Calculated properties

Pt4RhCr in Cm by PBEsol → average nearest-neighbor distance around Rh (CN = 12) 2.715 Å, average nearest-neighbor distance around Pt (CN = 12) 2.739 Å
Co6Rh3IrRu4 in Pm by PBEsol → average nearest-neighbor distance around Rh (CN = 12) 2.609 Å, average nearest-neighbor distance around Ir (CN = 12) 2.624 Å
RhAgCo14 in Cm by PBEsol → average nearest-neighbor distance around Rh (CN = 12) 2.530 Å, average nearest-neighbor distance around Ag (CN = 12) 2.539 Å
Pd6RhPtMn in Cm by r²SCAN (remark: not the ground state) → average nearest-neighbor distance around Rh (CN = 12) 2.745 Å, average nearest-neighbor distance around Pt (CN = 12) 2.757 Å
CrCo4Rh4 in Cm by r²SCAN → average nearest-neighbor distance around Rh (CN = 12) 2.623 Å, average nearest-neighbor distance around Co (CN = 12) 2.614 Å
Mo4Ru5Rh3Co4 in Fmm2 by PBEsol → average nearest-neighbor distance around Rh (CN = 12) 2.645 Å
Ni3Rh3CoPt in Pmm2 by r²SCAN → average nearest-neighbor distance around Rh (CN = 12) 2.617 Å
Co10Rh3Ir3 in C2 by r²SCAN → average nearest-neighbor distance around Rh (CN = 12) 2.622 Å, average nearest-neighbor distance around Ir (CN = 12) 2.600 Å